Computed values

BiMg2Na2Sb (P4mm, #99)
functional: hybrid DFT (HSE06)
calculated smallest direct band-gap energy E_g,dir: 1.19 eV

K4Te2(CO3) (P-3m1)
functional: DFT (r2SCAN)
energy above the convex hull of competing phases: 11 meV atom⁻¹